Experimentally, unstrained SnO2 (P42/mnm) has an electron mass of 0.3 m_e (density-of-states).
Task: estimate the r2SCAN result for SnO₂ (Fd-3m) (applied [110]–[001] shear of +4.5%).
Answer: mean electron effective mass 0.34 m_e

Q: What does mBEEF give for Pt₄CoAl₅ (P4/mmm)?
A: The density of states within about 0.2 eV of the Fermi level is 0.385 states/eV per atom, the spin polarisation near the Fermi level is -4.72 % and the largest spin moment on one atom is 0.998 μB.

Task: estimate the PBEsol result for Rb₂PdO₂ (Immm).
Answer: lowest optical phonon at the zone centre (negative if imaginary) 64.89 cm⁻¹, mean electronic relative permittivity 4.638 and long-wavelength refractive index (mean over directions) 2.154

Task: estimate the r2SCAN result for H-type La2Si2O7 (P-1) (-1.6% uniaxial strain along [010]).
Answer: energy relative to the unstrained cell 1.675 meV/atom and uniaxial stress, positive in tension -2.573 GPa